ensemble Monte Carlo (on r²SCAN's valleys corrected by HSE06) run on monoclinic Rb2Zn3O4 [C2/c] finished: peak drift velocity vp of electrons at 600 K = 1.549 10⁷ cm/s, field strength at which the electron drift velocity rises to 90% of its maximum (T = 600 K) = 360 kV/cm, Monte Carlo electron mobility along the field at 600 K = 42 cm2/V·s, mean electron energy ⟨E⟩ (F = 100 kV/cm, T = 600 K) = 0.089 eV, average electron velocity over the first 50 nm at 100 kV/cm and 600 K = 0.40 10⁷ cm/s, v_drift (electrons, F = 100 kV/cm, T = 600 K) = 0.41 10⁷ cm/s
ensemble Monte Carlo (on r²SCAN's valleys corrected by HSE06, with an input set by hand) run on tetragonal In2AlP3 [I-4m2], bands: hse06, direction: fastest, kelvin: 600, field: 100, length: 50, height: 0.02 (remark: with an input chosen by hand) finished: peak drift velocity vp of electrons at 600 K = 0.7 10⁷ cm/s, field strength at which the electron drift velocity rises to 90% of its maximum (T = 600 K) = 69 kV/cm, 600 K electron velocity roll-off from the peak field Ep to 2E_p = 8 %, v_drift (electrons, F = 100 kV/cm, T = 600 K) = 0.69 10⁷ cm/s, mean electron energy ⟨E⟩ (F = 100 kV/cm, T = 600 K) = 0.217 eV, average electron velocity over the first 50 nm at 100 kV/cm and 600 K = 0.74 10⁷ cm/s
ensemble Monte Carlo (on r²SCAN's valleys corrected by HSE06) run on monoclinic Sb2SiO5 [C2/c] finished: peak drift velocity vp of electrons at 600 K = 0.54 10⁷ cm/s, field strength at which the electron drift velocity rises to 90% of its maximum (T = 600 K) = 1400 kV/cm, Monte Carlo electron mobility along the field at 600 K = 12 cm2/V·s, mean electron energy ⟨E⟩ (F = 100 kV/cm, T = 600 K) = 0.129 eV, average electron velocity over the first 50 nm at 100 kV/cm and 600 K = 0.11 10⁷ cm/s, v_drift (electrons, F = 100 kV/cm, T = 600 K) = 0.11 10⁷ cm/s
ensemble Monte Carlo (on r²SCAN's valleys corrected by HSE06, with an input set by hand) run on cubic In3AlP4 [P-43m], bands: hse06, direction: fastest, kelvin: 600, field: 100, length: 50, alpha: 0.38 (remark: with an input chosen by hand) finished: peak drift velocity vp of electrons at 600 K = 1.05 10⁷ cm/s, field strength at which the electron drift velocity rises to 90% of its maximum (T = 600 K) = 12 kV/cm, threshold field Eth for peak electron velocity at 600 K = 17 kV/cm, 600 K electron velocity roll-off from the peak field Ep to 2E_p = 30 %, v_drift (electrons, F = 100 kV/cm, T = 600 K) = 0.60 10⁷ cm/s, mean electron energy ⟨E⟩ (F = 100 kV/cm, T = 600 K) = 0.563 eV
ensemble Monte Carlo (on r²SCAN's valleys corrected by HSE06, with an input set by hand) run on tetragonal CuMg2InS4 [I-42m], bands: hse06, direction: fastest, kelvin: 600, field: 100, length: 50, screening: 0.0239 (remark: with an input chosen by hand) finished: peak drift velocity vp of electrons at 600 K = 1.04 10⁷ cm/s, field strength at which the electron drift velocity rises to 90% of its maximum (T = 600 K) = 36 kV/cm, threshold field Eth for peak electron velocity at 600 K = 52 kV/cm, 600 K electron velocity roll-off from the peak field Ep to 2E_p = 24 %, v_drift (electrons, F = 100 kV/cm, T = 600 K) = 0.81 10⁷ cm/s, mean electron energy ⟨E⟩ (F = 100 kV/cm, T = 600 K) = 0.506 eV
ensemble Monte Carlo (on r²SCAN's valleys corrected by HSE06) run on monoclinic Rb2Cd3O4 [Cm] finished: peak drift velocity vp of electrons at 600 K = 1.263 10⁷ cm/s, field strength at which the electron drift velocity rises to 90% of its maximum (T = 600 K) = 230 kV/cm, Monte Carlo electron mobility along the field at 600 K = 53 cm2/V·s, mean electron energy ⟨E⟩ (F = 100 kV/cm, T = 600 K) = 0.102 eV, average electron velocity over the first 50 nm at 100 kV/cm and 600 K = 0.49 10⁷ cm/s, v_drift (electrons, F = 100 kV/cm, T = 600 K) = 0.52 10⁷ cm/s
ensemble Monte Carlo (on r²SCAN's valleys corrected by HSE06, with an input set by hand) run on zircon ScVO4, bands: hse06, direction: fastest, kelvin: 600, field: 100, length: 50, height: 0.3 (remark: with an input chosen by hand, still rising where the simulation ends) finished: peak drift velocity vp of electrons at 600 K = 0.403 10⁷ cm/s